According to DFT (LDA), the cubic CmAs(001) surface [Fm3̄m, #225] (11.6 Å film) has a density of states within about 0.2 eV of the Fermi level of 2.336 states/eV per atom, a spin polarisation near the Fermi level of 3.32 % and a largest spin moment on one atom of 6.637 μB.
According to DFT-PBEsol, a film, in (110) orientation, of TiRh₂Al₃ (about 8 Å thick (on the ordered crystal's own axes)) has a density of states within about 0.2 eV of the Fermi level of 0.657 states/eV per atom.
According to rMS-RPBEl, the tetragonal RuB(100) surface [I4₁md, #109] (8.5 Å film) has a density of states within about 0.2 eV of the Fermi level of 0.595 states/eV per atom.
At the DFT-PBEsol level, the (100) surface of UPtGe [Imm2] (4.3 Å film) shows a density of states within about 0.2 eV of the Fermi level of 2.470 states/eV per atom, a spin polarisation near the Fermi level of 55.92 % and a largest spin moment on one atom of 2.024 μB.
At the TASK level, the tetragonal LaCoBN(100) surface [P4/nmm, #129] (12.9 Å film) shows a density of states within about 0.2 eV of the Fermi level of 0.223 states/eV per atom.
At the DFT-PBEsol level, La4AuAg2Ga [R-3m] shows a density of states within about 0.2 eV of the Fermi level of 0.939 states/eV per atom, a shear modulus (Hill average) of 16.24 GPa, a Young's modulus (Hill average) of 44.82 GPa, an elastic constant C11 of 89.78 GPa, an elastic constant C12 of 52.86 GPa and an elastic constant C13 of 44.86 GPa.
According to hybrid DFT (HSE06), a (110) film of HfTa2Mn3 (about 9 Å thick, with Co for the outermost Mn) has a density of states within about 0.2 eV of the Fermi level of 0.367 states/eV per atom.
At the DFT-PBEsol level, Mg2TiAu3 [P4/mmm] shows a density of states within about 0.2 eV of the Fermi level of 0.527 states/eV per atom, a spin polarisation near the Fermi level of 16.17 % and a largest spin moment on one atom of 0.632 μB.
According to r²SCAN+SOC, tetragonal LaPtPdAl₂ [P4/nmm, #129] has a density of states within about 0.2 eV of the Fermi level of 0.660 states/eV per atom.
According to TM, the tetragonal ordered Hf₀.₂Ti₀.₈N(110) surface [I4/mmm, #139] (4.3 Å film) (remark: doubtful) has a density of states within about 0.2 eV of the Fermi level of 0.548 states/eV per atom.
According to optB86b-vdW+SOC, the tetragonal BaMnIrAs₂(100) surface [I4̄m2, #119] (3.9 Å film) (remark: not the ground state) has a density of states within about 0.2 eV of the Fermi level of 0.741 states/eV per atom, a largest spin moment on one atom of 3.615 μB and a largest orbital moment on one atom, in size of 0.060 μB.
According to HISS, monoclinic BaAu₄As₂ [C2/m, #12] has a density of states within about 0.2 eV of the Fermi level of 0.180 states/eV per atom.